DFT results

According to r2SCAN, monoclinic Ti2HgPbO6 in C2/c has a computed minimum vertical band gap in the presence of SOC of 2.67 eV.
According to r2SCAN, Sc2SbSe in R-3m has a lightness (L*) of 65, an a* of 0.00, a CIELAB b* of -4 and a chroma C* of 4.
According to r2SCAN+U, monoclinic MoNpSr2O6 in P2_1/c has a Np magnetic moment of 1.97 μ_B and a Mo magnetic moment of 1.67 μ_B.
At the r2SCAN level, SrHfS3 in Pmc21 shows a distance to the convex hull of 62 meV atom⁻¹, an E_coh of 5.44 eV/atom, a calculated density of 5.10 g/cm³ and a formation energy with SOC of -2.034 eV/atom.
According to r2SCAN+rVV10, rhombohedral Cd4CsAs3 in R-3m has an average atomic basin volume of cesium from Bader analysis of 38.0 Å3, an average atomic basin volume of cadmium from Bader analysis of 22.7 Å3 and an average atomic basin volume of arsenic from Bader analysis of 30.9 Å3.
At the r2SCAN level, Ca2(Cl2)(SO4)2 in C2/m shows a distance to the convex hull of 78 meV atom⁻¹, an E_coh of 4.52 eV/atom and a calculated density of 2.57 g/cm³.
According to r2SCAN + spin-orbit coupling, hexagonal ZrCs2Ge3O9 in P6_3/m has a magnitude of the valence-band spin splitting of 0.00 meV, a k-linear spin-splitting coefficient of the valence band of 0.00 eV Å, a conduction band spin-splitting energy of 0.00 meV and a linear spin-splitting coefficient of the conduction band of 0.00 eV Å.
According to r2SCAN, Mg2Ga9Sn in P4/mmm has a G of 4.7 GPa, a modulus of elasticity of 13.9 GPa, a Poisson's ratio of 0.46, a calculated density of 5.87 g/cm³, a bulk modulus of elasticity of 56.9 GPa and a universal anisotropy factor A_U of 5.9.
At the r2SCAN+rVV10 level, monoclinic AgGeTe3 in Cc shows a conduction-band effective mass of 0.61 m_e.
According to r2SCAN+rVV10, monoclinic C10H12O4S in P2_1 has a bandgap pressure coefficient α_P of -122 meV/GPa, a computed V(dE_g/dV) of 1.42 eV, a computed dE_g^dir/d ln V of 1.26 eV and a bulk modulus of elasticity of 11.7 GPa.
According to r2SCAN, orthorhombic SnAgCa3 in Cmcm has an electronic density of states N(E_F) with SO coupling of 0.39 per eV per atom.
According to r2SCAN+rVV10, RuH2Cl6 in C2/c has a Ru magnetic moment of 1.17 μ_B.
At the r2SCAN + spin-orbit coupling level, KSbO3-type potassium bismuthate shows a r2SCAN band gap with spin-orbit coupling of 1.21 eV. Experimentally, KBiO3 (phase not stated) has a band gap of 2.04 eV.
According to r2SCAN, monoclinic GaSrC in C2/m (remark: metallic, and in good metals electrons carry most of the heat) has a K/μ of 1.61, a longitudinal speed of sound of 4.55 km/s, a sound velocity v_T (shear mode) of 2.65 km/s, a Debye-averaged speed of sound of 2.94 km/s, a Debye temp. of 311 K and a lower limit of lattice thermal conductivity of 0.69 W m⁻¹ K⁻¹.
At the r2SCAN+U level, tetragonal strontium copper borate in I-42m shows a mean Cu spin moment together with the spin it induces in its surroundings of 1 μ_B.
According to r2SCAN+U, orthorhombic ZnFeO4B in Pmc2_1 has a DOS effective mass m_d* of the conduction band of 16 m_e, a 300 K effective density of conduction-band states N_C of 1.6e+21 cm^-3, an energy separation to the next conduction band of the same spin of 0.00 eV, a hole mass of 8.2 m_e, a m*_DOS,h of 10 m_e and a valence-band effective DOS at 300 K of 8.4e+20 cm^-3.